With r2SCAN meta-GGA, we obtain for Cu1 Ga5 Ir6 in Cmmm an imaginary part of the interband dielectric function at 0.5 eV of 29, an imaginary part of the interband dielectric function at 0.75 eV of 20, an imaginary part of the interband dielectric function at 1 eV of 19, an imaginary part of the interband dielectric function at 1.25 eV of 20, an imaginary part of the interband dielectric function at 1.5 eV of 18 and an imaginary part of the interband dielectric function at 2 eV of 17.